Computed values

When O_i in a-In-Zn-O (In:Zn = 2:1) (at a site where it rests at charge 0 as a peroxide ion, with O bonded to In at 2.22 Å, In at 2.25 Å, and O bonded to In at 2.22 Å, In at 2.31 Å, Zn at 2.40 Å) is calculated with HSE (remark: a learned potential made the glass; not checked against measurements, and a related check on crystals missed; a single hole may be bound too weakly; one site in one model), the correlation energy U is -0.82 eV.
When molecular O<sub>2</sub> trapped interstitially in an amorphous In/Ga/Zn oxide, In:Ga:Zn = 1:1:4 (at a site beside a void where it rests at charge 0 as a triplet O2 molecule, with O bonded to Zn at 2.41 Å, and O bonded to Zn at 2.22 Å) is calculated with HISS (remark: a learned potential made the glass; not checked against measurements, and a related check on crystals missed; one site in one model), the correlation energy U is 1.22 eV.
When nitrogen incorporated in place of oxygen in an amorphous oxide of In, Ga and Zn in the atomic ratio 1:4:1 (original O-site coordination: Ga, Zn and In at 1.82, 1.96 and 2.08 Å, respectively) is calculated with HSE06 (relaxed in HSE06) (remark: a learned potential made the glass; not checked against measurements, and a related check on crystals missed; one site in one model), the correlation energy U is 0.95 eV.
When amorphous gallium zinc oxide (2:1 Ga:Zn) with one O replaced by N (O site, d(Ga–O) = 1.82, 1.84 Å and d(Zn–O) = 1.95 Å in the defect-free cell) is calculated with r²SCAN (remark: a learned potential made the glass; not checked against measurements, and a related check on crystals missed; a single hole may be bound too weakly; one site in one model), the correlation energy U is 0.70 eV.
We ran HSE06 (relaxed in HSE06) on substitutional N at the O site in amorphous In<sub>2</sub>O<sub>3</sub> (in place of an O atom that had three In nearest neighbors at 2.02, 2.10 and 2.16 Å) (remark: a learned potential made the glass; not checked against measurements, and a related check on crystals missed; one site in one model) and found that its correlation energy U is 0.57 eV.
When amorphous indium gallium oxide (2:1 In:Ga) with one O replaced by N (O site, d(Ga–O) = 1.85, 1.87 Å and d(In–O) = 2.30 Å in the defect-free cell) is calculated with HSE (remark: a learned potential made the glass; not checked against measurements, and a related check on crystals missed; a single hole may be bound too weakly; one site in one model; may include the glass's own relaxation), the correlation energy U is 0.40 eV.
We ran r²SCAN on the molecular O<sub>2</sub> interstitial defect in low-density a-InGaZnO<sub>4</sub> (4.75 g/cc) (cavity-adjacent position occupied in the 0 charge state by spin-triplet O<sub>2</sub>, both O atoms uncoordinated by metal) (remark: a learned potential made the glass; not checked against measurements, and a related check on crystals missed; one site in one model; in a larger cell the conduction band may take its electrons; includes a lasting rearrangement of the glass) and found that its correlation energy U is 0.75 eV.
When an O vacancy close to the SiO<sub>2</sub>/GaN interface for the two polar orientations of GaN (depth 2.5 Å in a-SiO<sub>2</sub> from interface 1 with the Ga face (0001) of GaN, site with 2 Si neighbours) is calculated with HISS (remark: one site in one model; a lower state of another sort isn't counted; the defect moves or rebonds away from this site; a charge may be bound only by the small cell; the same calculation in HSE06 missed its lab check), the effective correlation energy U for defect charge q = +1 is -1.64 eV.
We ran DD-PBE0 on O interstitial in amorphous In-Ga-Zn-O (In:Ga:Zn = 2:3:1) (at a site where it relaxes in charge state 0 to a peroxide ion, with O–Ga bonds of 1.93 and 1.96 Å on one O and 2.00 and 2.07 Å on the other) (remark: a learned potential made the glass; not checked against measurements, and a related check on crystals missed; a single hole may be bound too weakly; one site in one model; includes a lasting rearrangement of the glass) and found that its correlation energy U is -1.11 eV.
We ran DD-PBE0 on O_i in a-In-Zn-O (In:Zn = 1:1) (site relaxing to an O–O peroxide dimer in the 0 charge state, with neighbors Zn at 1.96 Å and In at 2.13 Å on one end, Zn at 1.92 Å and In at 2.35 Å on the other) (remark: a learned potential made the glass; not checked against measurements, and a related check on crystals missed; a single hole may be bound too weakly; one site in one model; a lower form of another sort isn't counted) and found that its correlation energy U is -0.63 eV.
We ran r²SCAN on an O vacancy near the interface of SiO2 on 4H-SiC(11-20) (1.7 Å into the amorphous SiO2 from interface 2, at a site bonded to 2 Si) (remark: one site in one model; the carrier is trapped on other atoms nearby; the defect moves or rebonds away from this site; the same calculation in HSE06 missed its lab check) and found that its effective correlation energy U for defect charge q = -1 is 0.38 eV.
We ran HISS on molecular O<sub>2</sub> trapped interstitially in an amorphous In/Ga/Zn oxide, In:Ga:Zn = 1:3:6 (cavity-adjacent position occupied in the 0 charge state by spin-triplet O<sub>2</sub>, both O atoms uncoordinated by metal) (remark: a learned potential made the glass; not checked against measurements, and a related check on crystals missed; one site in one model) and found that its correlation energy U is 0.13 eV.